## hexagonal GaN, Hg at the Ga position (HgGa), net spin 1 μB at charge 0 and 0 μB at charge -1
HISS results
remark: this method missed its lab check
charge-state transition level (0/−) referenced to the VBM: 1.00 eV
charge-state transition level (0/−) under the CBM: 3.05 eV
experimental value: GaN (P63mc): defect level above the valence band = 0.41 eV (for Hg, acceptor); GaN (wurtzite, P63mc): defect level above the valence band = 0.41 eV (for Hg, acceptor, Ga site, first of two levels)

## the reaction Al(CH3CH(CH2)CH3)2Cl* → Al(CH3CH(CH2)CH3)Cl* + CH3CH(CH2)CH3* on Al-terminated RuAl(100)
rev-vdW-DF2 results
breaking Al-C bond distance at the TS: 3.36 Å
imaginary frequency of the transition state (magnitude, rigid slab): 21 cm^-1
net Bader charge of the adsorbate at the transition state: -1.56 e
ZPE correction to the forward barrier: 0.00 eV